Calculated properties

formula  symmetry  method  magnetization M [Bohr magnetons per atom]
Re4V3Si  R-3m, No. 166  r2SCAN  0.0
Pt3Ba8  R-3, No. 148  r2SCAN  0.0
OsMgB4  Cmmm, No. 65  PBE  0.0
Ta9O25P  I-4, No. 82  r2SCAN  0.0
Y3LiSiSe6S  P21, No. 4  r²SCAN+rVV10  0.0
AsSeCl  P21/c  r²SCAN+D4  0.0
YAuO2  P63/mmc  r²SCAN+rVV10  0.0
AuBa2Li  Amm2, No. 38  r2SCAN  0.0
CdSbSe2I  R3m, No. 160  r2SCAN  0.0
calcium diantimonide  Cmcm, No. 63  PBEsol  0.0
Nb2GeB2  P-6m2, No. 187  r2SCAN  0.0
Zr2N2ICl  R3m, No. 160  r²SCAN+rVV10  0.0